Calculated properties

## tetragonal BaPbMo<sub>2</sub>O<sub>8</sub> (space group I-4, no. 82)
HSE06 results
E<sub>form</sub>: -2.2 eV/atom

## SnIr3O8 (space group Immm)
r2SCAN results
E<sub>form</sub>: -1.1 eV/atom

## monoclinic PdAgCu<sub>3</sub> (space group C2/c, no. 15)
r2SCAN results
E<sub>form</sub>: 0.0 eV/atom

## tetragonal ordered Mg<sub>0.5</sub>Zn<sub>1.5</sub>SnO<sub>3</sub> (space group P4mm, no. 99)
HSE06 results
remark: doubtful: it includes the strain energy of another functional's geometry
E<sub>form</sub>: -1.4 eV/atom

## orthorhombic Au<sub>3</sub>Ga (space group Pnma, no. 62)
PET-OMat-S (machine-learned potential) results
E<sub>form</sub>: -0.1 eV/atom

## orthorhombic RuCo<sub>4</sub>Ir<sub>3</sub> (space group Pmmm, no. 47)
r2SCAN results
remark: doubtful: it includes the strain energy of another functional's geometry
E<sub>form</sub>: 0.1 eV/atom

## rhombohedral YSc<sub>5</sub>AlN<sub>7</sub> (space group R3m, no. 160)
SevenNet-l3i5 (machine-learned potential) results
E<sub>form</sub>: -1.7 eV/atom

## AlB3As4 (space group R3m)
PET-OMat-S (machine-learned potential) results
E<sub>form</sub>: 0.0 eV/atom

## Ru3Cd7 (space group Im-3m)
SevenNet-0 (machine-learned potential) results
E<sub>form</sub>: 0.2 eV/atom

## rhombohedral Ba<sub>2</sub>BiBr (space group R-3m, no. 166)
AM05 results
remark: doubtful: it includes the strain energy of another functional's geometry
E<sub>form</sub>: -1.4 eV/atom

## hexagonal Nb<sub>3</sub>SnTe<sub>6</sub> (space group P6<sub>3</sub>22, no. 182)
vdW-DF-cx results
remark: doubtful: it includes the strain energy of another functional's geometry
E<sub>form</sub>: -0.4 eV/atom

## monoclinic ordered Hf<sub>2.5</sub>Ti<sub>1.5</sub>Ta<sub>3</sub> (space group Pm, no. 6)
PET-OMat-S (machine-learned potential) results
E<sub>form</sub>: 0.1 eV/atom

## tetragonal CrPt<sub>2</sub>Ni (space group I-4m2, no. 119)
r2SCAN results
remark: doubtful
E<sub>form</sub>: -0.2 eV/atom

## rhombohedral Co<sub>4</sub>Ag (space group R-3m, no. 166)
BEEF-vdW results
remark: doubtful: it includes the strain energy of another functional's geometry
E<sub>form</sub>: 0.3 eV/atom

## HfAu4Ag (space group C2/m)
GAM results
E<sub>form</sub>: -0.1 eV/atom

## tetragonal Fe<sub>3</sub>Pt<sub>2</sub>Pd<sub>5</sub> (space group P4/mmm, no. 123)
LDA results
remark: doubtful
E<sub>form</sub>: 0.0 eV/atom